The 36 In atoms in amorphous In-Ga-Zn oxide (In:Ga:Zn = 3:2:1) (defect-free, quenched sample 5) was studied in LAK on r2SCAN geometries (remark: such values missed their lab check, which had only other elements; a learned potential made the glass), where its mean size of the quadrupole coupling C_Q of ¹¹⁵In (over all) equals 218 MHz, its mean size of the quadrupole coupling C_Q of ¹¹⁵In (over the 3 bonded to 4 O) equals 255 MHz, its mean size of the quadrupole coupling C_Q of ¹¹⁵In (over the 7 bonded to 5 O) equals 261 MHz and its mean size of the quadrupole coupling C_Q of ¹¹⁵In (over the 26 bonded to 6 O) equals 202 MHz.
diffusion of the pair of substitutional Ti and a vacancy on Al sites along the (211) twin boundary in θ-CuAl2 was studied in PBEsol (remark: not checked against measurements; a lower path may exist), where its migration barrier (along [01-1]) equals 1.29 eV, its migration barrier (in the plane, perpendicular to [01-1]) equals 1.29 eV, its migration barrier in the easiest direction minus the bulk's equals -0.10 eV and its migration barrier in the easiest direction minus the bulk's, plus the segregation energy equals -0.41 eV.
Nb on Al's site in InAl3P4 (P-43m) (an ordered alloy) was studied in HSE06 (remark: a charge may not be stable), where its highest stable charge equals 2 e and its lowest stable charge equals -1 e.
a single Pt adatom on one layer of pseudomorphic Cu on Pt(111) was studied in transition-state theory on RPBE (remark: not checked against measurements; the added element's arrangement is assumed; the prefactor is assumed, and may be tenfold off), where its rate per path of hopping in the easiest direction (25 °C) equals 8.9e+10 s⁻¹ and its rate per path of hopping in the easiest direction (100 °C) equals 2.6e+11 s⁻¹.
Within r2SCAN, an interstitial Sb atom (Sbᵢ) in cubic TiC (titanium carbide) (Fm-3m) (remark: not checked against measurements; it pushes an atom of C off its site) is found to have a solution energy (against bulk Sb) of 9.60 eV.
Within r2SCAN, the vacancy–C complex (VSi–CSi) in 4H-SiC (P6₃mc) (ground-state structure at each charge state q) (remark: the spin is unsure; not checked against measurements) is found to have a relaxation volume (charge -1, Fermi level at the valence band top) of -6.8 Å³, a relaxation volume (charge -1, Fermi level at the conduction band bottom) of -7.1 Å³, a slope of the formation energy with tensile biaxial strain in the (001) plane (charge -1, Fermi level at the valence band top) of 214 meV/%, a slope of the formation energy with tensile strain under uniaxial stress along [100] (charge -1, Fermi level at the valence band top, minimum over orientations) of 83 meV/% and a slope of the formation energy with tensile strain under uniaxial stress along [100] (charge -1, Fermi level at the valence band top, maximum over orientations) of 91 meV/%.
adsorbed H₂ on Rh(111) with preadsorbed F at 11.9 atoms/nm² (supercell area of 1.01 nm²) was studied in rev-vdW-DF2 (remark: this method missed its lab check on clean surfaces; it may split as it lands), where its change in adsorption energy from the clean surface (positive if weaker) equals 0.14 eV.
Within r2SCAN on HSE06 geometries, the Sr–Nb complex (SrHf–NbHf) in monoclinic HfO₂ (P2₁/c) (charge -2, spin 1/2, about C1 symmetry, nucleus: Sr with 7 O at 2.29 to 2.47 Å, part of the defect, 3.31 Å from the atom with the most spin) (remark: the isotropic part lacks core polarization) is found to have an isotropic ⁸⁷Sr hyperfine coupling a of 0.14 MHz and an axial ⁸⁷Sr hyperfine coupling b (A∥ = a + 2b) of -0.10 MHz.
Al(CH₃)₂I* dissociation to Al(CH₃)₂* + I* on the (110) face of Al-terminated D0₂₃ (ZrAl3-type) ZrAl₃ was studied in optB88-vdW//rev-vdW-DF2 (remark: the same calculation in rev-vdW-DF2 missed its lab check), where its activation barrier from the adsorbed reactant equals 0.06 eV and its energy of the transition state relative to the gas-phase reactant equals -1.37 eV.
Within PBEsol ΔSCF on r2SCAN+rVV10 geometries, a Ti atom (in Cl3Ti; bonded to 3 Cl, and to 2 N of the surface) of the adsorbed product of the step N-H* + TiCl4 → N-TiCl3* + HCl on (10-10) surface of AlN with one NH₂ group bound to each outermost aluminum atom and one hydrogen atom to each outermost nitrogen atom (coverage 1.08 × 10¹⁴ cm⁻²) (remark: not checked against measurements; the product may have lower forms; less sure for a transition metal in a compound) is found to have a core-level Ti 2p3/2 binding-energy shift (relative to Ti bonded to 4 Cl in gaseous TiCl4) of -5.08 eV.
the SiH₃SiHSiH₃–H bond-breaking step Si₃H₈* → SiH₃SiHSiH₃* + H* on Si-terminated CoSi₂(111) with 3.6 CO nm⁻² preadsorbed (supercell area of 1.12 nm²) was studied in RPBE//rev-vdW-DF2 (remark: an adsorbed state may be short-lived), where its reverse activation barrier from the separately adsorbed products equals 0.99 eV.
The Sn–Cd complex (SnGa–CdGa) in wurtzite GaN (P6₃mc) (charge +1, spin 1/2, about Cs symmetry, nucleus: Ga with 4 N at 1.93 to 1.95 Å, 1.95 Å from the atom with the most spin, mean of 2 alike) was studied in r2SCAN on HSE06 geometries, where its quadrupole coupling eQVzz/h of ⁶⁹Ga equals 11.8 MHz and its net spin on the atom (in its Voronoi cell) equals -0.005 electrons.